We ran transition-state theory on HSE06-D3(BJ)//r2SCAN+rVV10 on the reaction O-H* + HfCpCl3 → O-HfCl3* + CpH (HfCpCl3 = trichloro(cyclopentadienyl)hafnium) at a full inhibitor layer of acetylacetone (enol) (bound by Hacac + OH* → C5H7O2* + H2O; 3.3 per nm²), less one molecule per cell, on amorphous HfO2 with 6.7 OH per nm² (1.19 nm² cell, gas at 10 Pa) (remark: not checked against measurements; one patch of a glass that a learned potential made; with estimated vibrations) and found that its base-10 logarithm of the unimolecular rate constant from the adsorbed state in s⁻¹ at 250 °C is -1.3.
When the reaction HfCp2Me2 → Hf(C5H5)2Me* + Me* (HfCp2Me2 = bis(cyclopentadienyl)dimethylhafnium) at a full inhibitor layer of aniline (bound by aniline → C6H6N* + ½ H2; 2.7 per nm²) on bare W(110) (1.48 nm² cell, gas at 10 Pa) is calculated with transition-state theory on optB88-vdW//r2SCAN+rVV10 (remark: not checked against measurements; from a constrained structure, not a true saddle; its electronic state is in doubt; with estimated vibrations), the base-10 logarithm of the unimolecular rate constant from the adsorbed state in s⁻¹ at 250 °C is -19.3.